PET-MAD-S 1.6+D3(BJ) (machine-learned potential) predicts that BaCaTe$_{2}$ (P6$_{3}$/mmc) has a volume of 37 Å³/atom. r2SCAN+D4 predicts that HgZn$_{4}$Te$_{5}$ (R3m) (+3% axial strain along [1$\bar{1}$00] at fixed cross-section) has an energy relative to the unstrained cell of 6.515 meV/atom and a uniaxial stress, positive in tension of 2.313 GPa. HSE gives Ca$_{2}$FeAgO$_{6}$ (R$\bar{3}$) a magnetic moment of 0.4 μB/atom. HSE gives Au$_{3}$Pd$_{2}$ (Immm) a calculated band gap of 0.0 eV. HSE gives Cs$_{2}$SrMnI$_{4}$Br$_{2}$ (I4/mmm) a volume of 43 Å³/atom. rVV10 gives CuH$_{4}$WNS$_{4}$ (I$\bar{4}$) a hole mass (harmonic mean over directions) of 2.555 m_e. HSE gives La$_{2}$Au$_{4}$Zn$_{2}$GaSn (C222) a density of states within about 0.2 eV of the Fermi level of 0.449 states/eV per atom. HSE predicts that Y3AgGa2 (P4/mmm) (on the lattice of Sc3AgGa2) has a lowest optical phonon at the zone centre (negative if imaginary) of 98.63 cm⁻¹.